HCl-mediated In–P bond scission in the InP model cluster InCl₂(H₂O)-PH₂ in water, 1 M pre-complexed etchant, +3 explicit H2O, new metal-ligand bond forms first
functional: LC-ωPBE-D3(BJ)/SMD//B3LYP-D4
remark: this method missed its lab check; the metal has fewer neighbors than in many solids, so may react far more easily than its film; the metal may hold too few waters; ωB97M-V's barriers on metals are below measured ones
free energy of activation ΔG_act (25 °C, max. rise from reactants or any prior minimum): 35.1 kJ mol⁻¹
log10 of the Eyring rate constant per bond (s⁻¹) at 25 °C and 1 M preassociated etchant: 6.6